Formula	System	Functional	Remark	Result
O vacancy with 2 H atoms added near the interface of a HfO₂/SiO₂ gate stack on Si₀.₇₅Ge₀.₂₅(001) strained to Si	1.3 Å into the amorphous SiO2 from interface 1, the upper (001) face of Si0.75Ge0.25 against SiO2	TASK	one site in one model; one charge is only metastable; the same calculation in HSE06 missed its lab check	transition level above valence band of Si0.75Ge0.25 (+2/0) -1.30 eV
Ni on Si's site near the interface of pseudomorphic Si0.75Ge0.25 on Si(001)	1.9 Å into the Si from interface 1, at a site bonded to 4 Si	DFT-r2SCAN	one site in one model; one charge is only metastable	transition level above valence band of Si0.75Ge0.25 (+2/+1) -0.29 eV; transition level above valence band of Si0.75Ge0.25 (+1/0) -0.16 eV; transition level above valence band of Si0.75Ge0.25 (-1/-2) 0.61 eV
regular Si-Si bond with added OH near the interface of SiO2 on Si0.75Ge0.25(001) strained to Si	1.6 Å into the Si0.75Ge0.25 from interface 1	HISS	one site in one model; a lower structure may be missing; its depth differs with its charge; the same calculation in HSE06 missed its lab check	transition level above valence band of Si0.75Ge0.25 (+1/-1) 1.17 eV